HoAl3 (Pm-3m) | r²SCAN | permittivity at 633 nm (ε1) 7.1 | permittivity at 633 nm (ε2) 35
SrMg2SnGe (I4mm) | r²SCAN | reflectance (450 nm) 48 % | reflectance (550 nm) 52 % | reflectance (633 nm) 50 % | reflectance (650 nm) 50 %
Ba2LaHfO6 (C2/m) | r²SCAN | electrons per atom (filled shells, Hf 5d) 1.8 | band centre from the Fermi level (filled shells, Hf 5d) -2.37 eV | electrons per atom (filled shells, O 2p) 5.0 | band centre from the Fermi level (filled shells, O 2p) -1.38 eV
KNd(SO4)2·H2O (P21/c) | r²SCAN | mean Bader charge (K) 0.91 e | mean Bader charge (Nd) 2.38 e | mean Bader charge (H) 0.63 e | mean Bader charge (S) 4.09 e | mean Bader charge (O) -1.41 e